Task: estimate the r2SCAN+rVV10 result for atomic O adsorbed on 4H-SiC(000-1), with one H on each top C atom (coverage 1.02 per nm², reacted: OH (with H from the surface, on C)) (remark: not checked against measurements; other products may be lower).
Answer: reaction energy for chemisorption from the gas, with reaction at the surface (negative = exothermic) -3.88 eV

Task: estimate the DD-r2SCAN result for interstitial Ag in β-Si3N4 (P63/m) (net spin 0 μB at charge +1 and 1 μB at charge 0) (remark: such values missed their lab check).
Answer: Franck–Condon shift dFC in charge state +1, from the geometry of charge state 0 0.88 eV, Huang–Rhys factor on the q = +1 potential energy surface, starting from the q = 0 structure 12, 1D effective phonon energy ħΩ, charge +1, +1/0 CCD 66 meV, Franck–Condon shift dFC in charge state 0, from the geometry of charge state +1 0.84 eV, Huang–Rhys factor on the q = 0 potential energy surface, starting from the q = +1 structure 12 and 1D effective phonon energy ħΩ, charge 0, +1/0 CCD 63 meV

Task: estimate the HSE06 on r2SCAN+rVV10 geometries result for Ca-doped monoclinic HfO2 (P21/c) with Ca on 3.12% of cation sites and charge-compensating vacancies on 1.56% of O sites (Hf31CaO63 SQS supercell, one configuration, matched to the polar phase's (111) plane at 0% biaxial strain, own lowest-energy orientation) (remark: not checked against measurements; the monoclinic phase is strongly distorted).
Answer: energy relative to the polar orthorhombic Pca2_1 film 13.2 meV per formula unit

Q: What does r²SCAN give for an O atom (bonded to 2 In, 1 Ga and 1 Zn; 3.97 Å from the defect) at an O vacancy (charge +2; the missing O was bonded to 4 In; nearest metals In at 2.0 Å, In at 2.3 Å, In at 2.4 Å, In at 2.4 Å and Ga at 3.3 Å) in a-In–Ga–Zn–O with cation ratio In:Ga:Zn = 3:1:2 (remark: such values missed their lab check; a learned potential made the glass; includes a lasting rearrangement of the glass)?
A: The ¹⁷O quadrupolar coupling constant C_Q is 3.45 MHz and the ηQ is 0.83.

Task: estimate the a collision-limit estimate on PBE0-D3(BJ) result for the gas-phase reaction La(allyl)3 → La(allyl)2 + allyl (remark: not checked against measurements).
Answer: log10 of the upper limit to the high-pressure-limit rate constant (s⁻¹) at 200 °C -11.3, log10 of the upper limit to the high-pressure-limit rate constant (s⁻¹) at 300 °C -5.9 and log10 of the upper limit to the high-pressure-limit rate constant (s⁻¹) at 400 °C -2.1

Task: estimate the r²SCAN result for an In atom (bonded to 6 O; to 5 O without the defect; 2.53 Å from the defect) at interstitial H (charge +1; as a hydroxyl; nearest metals Zn at 2.3 Å, In at 2.5 Å, Zn at 2.6 Å, Ga at 2.6 Å and Zn at 2.8 Å) in amorphous form of InGaZnO4 (remark: such values missed their lab check, which had only other elements; a learned potential made the glass).
Answer: C_Q (e²qQ/h) of ¹¹⁵In -222 MHz and ηQ 0.30

Q: What does PBEsol on HSE06 geometries give for a Ta interstitial defect (Ta_i) in baddeleyite-type HfO2 (charge 0, spin 1/2, about C1 symmetry, nucleus: O with 4 Hf at 2.11 to 2.26 Å, 3.29 Å from the atom with the most spin)?
A: The isotropic hyperfine interaction with the oxygen-17 nucleus is -14.5 MHz, the ¹⁷O anisotropic HFCC A_aniso (A∥ = A_iso + 2A_aniso) is -3.48 MHz, the eQV_zz/h at the ¹⁷O nucleus is -0.96 MHz and the spin density integrated over the atom's Voronoi cell is 0.048 electrons.

Q: What does RPBE on rescaled rev-vdW-DF2 geometries give for Ag in place of one Ti atom 4.2 Å below the Al-terminated γ-TiAl(110) surface (indices of the four-atom cell) (remark: the same calculation in rev-vdW-DF2 missed its lab check on pure metals)?
A: The substitution energy E_sub (Ag on the Ti site, elemental solid reference states) is 0.82 eV.

Task: estimate the r²SCAN result for a Zn atom (bonded to 5 O; 2.64 Å from the defect) at interstitial H (charge -1; as a hydroxyl; nearest metals Ga at 2.3 Å, Zn at 2.4 Å, Zn at 2.5 Å, Zn at 2.6 Å and Zn at 2.6 Å) in a-In–Ga–Zn–O with cation ratio In:Ga:Zn = 1:3:6 (remark: such values missed their lab check; a learned potential made the glass; metals trap two of the electrons, and in HSE06 such forms are almost never as stable as charge +1; includes a lasting rearrangement of the glass; the sign means little, as η is near 1).
Answer: ⁶⁷Zn NMR quadrupolar coupling parameter C_Q -15.7 MHz and ηQ 0.91

Task: estimate the rev-vdW-DF2 result for cubic CoSi2(221) surface (Fm-3m, no. 225) (outer planes as cut: Si2/Co/Si2/Co at depths of 0.0/0.4/0.9/1.3 Å) (remark: not checked against measurements).
Answer: workfunction 5.2 eV
In the lab, CoSi2 (Fm-3m) shows a work function of 4.4 eV (approximate mid-value of reported values).

Task: estimate the ωB97M-V/C-PCM//B3LYP-D4 result for attack by OH⁻(aq) on the SiON model cluster Si(NH2)3-OSiH3 with rupture of the Si–O bond (explicit solvation by 3 further H2O, 1 mol dm⁻³ etchant, by an associative mechanism) (remark: this method missed its lab check; the change with temperature is unreliable).
Answer: common logarithm of the transition-state theory (TST) rate per bond per second in 1 molar etchant at 80 °C 0.4

Task: estimate the r2SCAN-D4//ωB97X-D3(BJ) result for the gas-phase dissociative electron attachment e⁻ + ZnMe(tBu) → Zn(tBu) + CH3⁻ (remark: not checked against measurements).
Answer: 0 K thermochemical threshold energy 2.84 eV

Task: estimate the r²SCAN result for wurtzite Zn0.67Mg0.33O with Zr on 2.08% of the cation sites and compensating vacancies on 2.08% of the cation sites (stress-free, one quasi-random Zn30Mg16ZrO48 cell) (remark: not checked against measurements).
Answer: piezoelectrically stiffened longitudinal sound velocity along the c axis 6.23 km s⁻¹

Q: What does rev-vdW-DF2 give for bromine adatom on a free-standing trigonal-prismatic (2H) MoS2 monolayer?
A: The preferred charge state when the Fermi level lies at the middle of the band gap is 0.00 e.

Task: estimate the rev-vdW-DF2 result for Ir(CH2CCH2)(ads) → Ir(ads) + CH2CCH2(ads) on Ir(111) (remark: this method puts whole depositions too far uphill).
Answer: ΔE_rxn (species adsorbed separately) 0.14 eV

Task: estimate the r2SCAN ΔSCF on r2SCAN+rVV10 geometries result for an Al atom (in C4H9AlO; bonded to O and C, and to 2 O of the surface) of the adsorbed product of the step O-AlMe(OiPr)* + H → O-Al(OiPr)(CH2)* + H2 (earlier: AlMe2(OiPr) monomer binds at O-H and loses Me as CH4) on (101) face of alpha-cristobalite SiO2 carrying 4.9 hydroxyls per square nanometre as single silanols (surface coverage 0.61 nm⁻²) (remark: its lab check passed, but had no case like this; its calibration, in a metal, may not carry over; the product may have lower forms).
Answer: Al 2p3/2 core-electron binding energy (CEBE) from the adsorbate-free substrate's vacuum level on a scale anchored to one measured line 79.58 eV

Q: What does PBEsol give for Cu migration by the vacancy mechanism in rock-salt TiN (Fm-3m) (path: the lowest for long-range travel, on Ti's site, paired with a vacancy of Ti) (remark: a rival form or path lies close; not checked against measurements)?
A: The migration barrier at a hydrostatic volumetric strain of -1.5% is 3.199 eV, the migration barrier at a hydrostatic volumetric strain of +1.5% is 2.831 eV, the diffusion barrier with -2% equibiaxial strain applied in the (001) plane (most favourable orientation) is 3.388 eV, the diffusion barrier with +2% equibiaxial strain applied in the (001) plane (most favourable orientation) is 2.701 eV, the minimum hopping barrier among orientations at ε = -1% under uniaxial stress σ ∥ [100] is 3.133 eV and the minimum hopping barrier among orientations at ε = +1% under uniaxial stress σ ∥ [100] is 2.932 eV.

Q: What does LDA give for La-doped, O-deficient tetragonal ZrO2 (P42/nmc) with La on 12.5% of cation sites and compensating vacancies on 3.12% of O sites (Zr28La4O62 SQS supercell, one configuration, matched to the polar phase's (001) plane at +2% biaxial strain, own lowest-energy orientation) (remark: not checked against measurements; the tetragonal cell is distorted, and is tetragonal only on average)?
A: The mean high-frequency relative permittivity is 5.36.

Q: What does a collision-limit estimate on CCSD(T)//PBE0-D3(BJ) give for the gas-phase reaction VMe4 → VMe3 + Me (remark: not checked against measurements; a large T1 diagnostic)?
A: The log10 of the upper limit to the high-pressure-limit rate constant (s⁻¹) at 200 °C is -7.4, the log10 of the upper limit to the high-pressure-limit rate constant (s⁻¹) at 300 °C is -2.9 and the log10 of the upper limit to the high-pressure-limit rate constant (s⁻¹) at 400 °C is 0.2.

Task: estimate the r²SCAN result for a Si dangling bond (backed by three C) with added F near the interface of nitrided SiO2 on the polar faces of 4H-SiC (0.7 Å into the 4H-SiC from interface 1, the Si face, (0001), of 4H-SiC against nitrided SiO2) (remark: one site in one model; the site was built around H, so may be tight; a lower structure may be missing; not checked against measurements).
Answer: binding energy (positive if bound) relative to interstitial F 7.3 Å into the 4H-SiC (Fermi level at the VBM of 4H-SiC) 5.54 eV, binding energy (positive if bound) relative to interstitial F 7.3 Å into the 4H-SiC (Fermi level at mid-gap of 4H-SiC) 6.55 eV and binding energy (positive if bound) relative to interstitial F 7.3 Å into the 4H-SiC (Fermi level at the CBM of 4H-SiC) 5.09 eV

Q: What does r2SCAN on HSE06 geometries give for a vacancy–F defect pair (V_Ga–F_N) in wurtzite GaN (P6_3mc, no. 186) (charge +1, spin 1, about Cs symmetry, nucleus: N with 3 Ga at 1.92 to 1.93 Å, with the most spin, mean of 2 alike) (remark: the ground state is unsure)?
A: The ¹⁴N NQCC is 3.62 MHz and the spin density integrated over the atom's Voronoi cell is 0.772 electrons.

Q: What does PBEsol (partly with r2SCAN force constants) + T-matrix and Boltzmann transport give for a Ga atom occupying an Al lattice site (Ga_Al) in cubic AlSb (F-43m, no. 216) (charge state 0, 1×10²⁰ defects per cm³) (remark: the same calculation in r2SCAN missed its lab check)?
A: The κph at room temperature for a 20 nm phonon-boundary scattering length is 4.68 W/m-K, the κph at room temperature for a 100 nm phonon-boundary scattering length is 10.6 W/m-K and the κph at room temperature for a 1000 nm phonon-boundary scattering length is 21.3 W/m-K.

Task: estimate the PBEsol result for a Cl interstitial defect (Cl_i) in diamond-cubic Ge (in the most stable geometry along its diffusion pathway) (remark: a rival form or path lies close; the same calculation in r2SCAN missed its lab check).
Answer: P_min (q = +1, EF at VBM), lowest principal value of the elastic dipole tensor Pij (P > 0 for expansion) 5.4 eV, middle eigenvalue of the elastic dipole tensor, charge state +1, EF at the valence band maximum (positive for lattice expansion) 6.6 eV and P_max(q = +1, EF = E_VBM), largest eigenvalue of the elastic dipole tensor (positive = expansion) 22.2 eV

Task: estimate the r2SCAN-D4/SMD//B3LYP-D4 with no outer waters result for the octahedral-to-trigonal-bipyramidal conversion of singlet [ScF4(H2O)2]⁻ into singlet [ScF4(H2O)]⁻ in water (reaction balanced with liquid water) (remark: not checked against measurements).
Answer: change in standard Gibbs free energy at 25 °C 7.9 kJ/mol